First-principles data

Co3Cu6Ag2Au2Al6 in I4/mmm | r²SCAN | formation enthalpy -0.29 eV atom⁻¹
MgZrN2 in I4_1/amd | r²SCAN | formation enthalpy -1.61 eV atom⁻¹
K2SiTeO6 in R3 | r2SCAN+rVV10 | formation enthalpy -1.99 eV atom⁻¹
RbYU2O8 in R-3m | r²SCAN | formation enthalpy -3.34 eV atom⁻¹
Ca3BeV12O32 in P1 | HSE06 | formation enthalpy -2.59 eV atom⁻¹
TiNiPd2 in Cmcm | r²SCAN | formation enthalpy -0.56 eV atom⁻¹
LuHfTaN4 in P2_1 | r²SCAN | formation enthalpy -1.73 eV atom⁻¹
LuGe7Te2 in P-3m1 | r²SCAN | formation enthalpy -0.34 eV atom⁻¹
half-Heusler HfCoSb | r2SCAN+rVV10 | formation enthalpy -0.71 eV atom⁻¹
Ni6IrZn3Ga2 in Pmmm | r²SCAN | formation enthalpy -0.28 eV atom⁻¹
EuZn7Ni8(CN)32 in I-42m | HSEsol | formation enthalpy 0.15 eV atom⁻¹
B17AsN18 in P3m1 | HSE06+D3 | formation enthalpy -1.22 eV atom⁻¹
ottemannite tin sesquisulfide in Pnma | r2SCAN+rVV10 | formation enthalpy -0.53 eV atom⁻¹ [experimental value: formation enthalpy = -263.59 kJ/mol (298 K)]
Ni13Cu2Ge5 in P4/m | r²SCAN | formation enthalpy -0.21 eV atom⁻¹
ordered Cd0.25Zn0.75SnN2 in P1 | r2SCAN+rVV10 | formation enthalpy -0.09 eV atom⁻¹
Ta49As6Se17 in P1 | r2SCAN+rVV10 | formation enthalpy -0.47 eV atom⁻¹
GaAlGeO5 in Pnma | HSE06 | formation enthalpy -2.16 eV atom⁻¹
LiWAsO6 in P4_2nm | r²SCAN | formation enthalpy -1.91 eV atom⁻¹
SiAsSe in C2 | r2SCAN+rVV10 | formation enthalpy -0.30 eV atom⁻¹
RuIn15Sb16 in I-4m2 | r2SCAN+rVV10 | formation enthalpy -0.14 eV atom⁻¹
Ni3InAs in Pbcm | r²SCAN | formation enthalpy -0.21 eV atom⁻¹
NaCdAlP2 in P2/m | r²SCAN | formation enthalpy -0.55 eV atom⁻¹
Ca3CdO4 in C2/m | HSE06 | formation enthalpy -2.52 eV atom⁻¹
Ca2Cu2Sn3 in Cmcm | r2SCAN+rVV10 | formation enthalpy -0.43 eV atom⁻¹
Nb9VO25 in I-4 | r²SCAN | formation enthalpy -2.86 eV atom⁻¹
Cs5BiHfO3 in Cmc2_1 | r2SCAN+rVV10 | formation enthalpy -1.75 eV atom⁻¹
Y4V3SiO16 in P-4m2 | r2SCAN+U | formation enthalpy -3.19 eV atom⁻¹
L21 Ru2HfSn | r2SCAN+rVV10 | formation enthalpy -0.71 eV atom⁻¹
RbGaTe2 in I4/mcm | r2SCAN+rVV10 | formation enthalpy -0.85 eV atom⁻¹
NaBiS2 in Fd-3m | r2SCAN+rVV10 | formation enthalpy -0.90 eV atom⁻¹
Th2N2Te in I4/mmm | r²SCAN | formation enthalpy -2.08 eV atom⁻¹
K2PdAs2S5 in Cmcm | r²SCAN | formation enthalpy -0.64 eV atom⁻¹